{"compound": "ScAlO3 perovskite", "space_group": "Pnma, #62", "system": "(121) surface plane", "method": "r²SCAN", "remark": "with the H2O split", "adsorption energy of H2O on a metal or metalloid ion [eV]": -2.35, "adsorption energy of H2O on a metal or metalloid ion less that of NH3 [eV]": -0.99}
{"compound": "YCu2", "space_group": "Imma, #74", "method": "r²SCAN", "mean energy of a set of vacancies [eV]": 1.43}
{"compound": "Ta4Nb7AsO28F4", "space_group": "Cmm2, #35", "method": "HSE", "formation energy [eV/atom]": -2.70}
{"compound": "Mg8Ga16Te16Se15S", "space_group": "P1, #1", "method": "HSEsol", "volume [Å³/atom]": 28.0}
{"compound": "LaPd3Pt2", "space_group": "Cmmm, #65", "system": "(130) surface plane", "method": "LDA", "work function [eV]": 4.71}
{"compound": "SrPd2Ag3", "space_group": "P6/mmm, #191", "system": "(11-20) surface plane", "method": "r²SCAN", "work function [eV]": 3.82}
{"compound": "SrRhSi", "space_group": "P4/nmm, #129", "method": "r²SCAN", "calculated band gap [eV]": 0.00}
{"compound": "RhPd3", "space_group": "I4/mmm, #139", "method": "r²SCAN", "energy of the cheapest swap of two unlike atoms [eV]": -0.13}